Calculated properties

rev-vdW-DF2//r2SCAN+rVV10 predicts that the reaction [C2H5O]* + MoO2Cl2 → Cl* + [C2H5O]MoO2Cl at a full inhibitor layer of ethanol (bound by EtOH → C2H5O* + ½ H2; 5.7 per nm²) on bare Ru(0001) (1.57 nm² cell) (remark: not checked against measurements; a higher saddle may lie on the way; a lower path may exist; the top may be a constrained point on the way into the layer) has a transition-state energy (relative to the separated reactants) of -0.02 eV.
rev-vdW-DF2//r2SCAN+rVV10 predicts that the reaction O-H* + Zr(NMe2)4 → O-Zr(NMe2)3* + HNMe2 (Zr(NMe2)4 = tetrakis(dimethylamido)zirconium) at a full inhibitor layer of (dimethylamino)trimethylsilane (bound by SiMe3(NMe2) + H* → SiC3H9* + C2H7N; 2.8 per nm²), less one molecule per cell, on a-SiO2 slab with 4.1 surface OH per nm² (1.45 nm² of surface per supercell) (remark: not checked against measurements; from a constrained structure, not a true saddle; one patch of a glass that a learned potential made; the slab has a lower form) has a transition-state energy (relative to the separated reactants) of -0.36 eV and an activation barrier (from the adsorbed state) of 0.33 eV.
r2SCAN+rVV10 predicts that the reaction O-H* + Hf(NMe2)4 → O-Hf(NMe2)3* + HNMe2 (Hf(NMe2)4 = tetrakis(dimethylamido)hafnium) at a full inhibitor layer of 1,3-dimethylimidazol-2-ylidene (bound by IMe + H* → C5H9N2*; 0.8 per nm²) on a-HfO2 slab with 6.7 surface OH per nm² (1.19 nm² of surface per supercell) (remark: not checked against measurements; one patch of a glass that a learned potential made) has a transition-state energy (relative to the separated reactants) of -2.05 eV, a shift of the transition-state energy by the inhibitor (inhibited less uninhibited surface, each at its best site) of 0.00 eV, a reaction energy (from the separated reactants to the adsorbed products) of -3.38 eV and a reaction energy (from the separated reactants to the separated products) of -2.26 eV.
HSE06-D3(BJ)//r2SCAN+rVV10 gives the reaction O-H* + Mo(NtBu)2(NMe2)2 → O-Mo(NtBu)2(NMe2)* + HNMe2 (Mo(NtBu)2(NMe2)2 = bis(tert-butylimido)bis(dimethylamido)molybdenum) at a full inhibitor layer of acetylacetone (enol) (bound by Hacac + OH* → C5H7O2* + H2O; 3.6 per nm²), less one molecule per cell, on a-Al2O3 slab with 7.2 surface OH per nm² (1.11 nm² of surface per supercell) (remark: not checked against measurements; a lower path may exist; one patch of a glass that a learned potential made; the slab has a lower form) a transition-state energy (relative to the separated reactants) of 1.04 eV and a shift of the transition-state energy by the inhibitor (inhibited less uninhibited surface, each at its best site) of 2.24 eV.